At the PBEsol level, LaYGa2O6 in P4/mmm shows a theoretical smallest direct gap of 3.062 eV.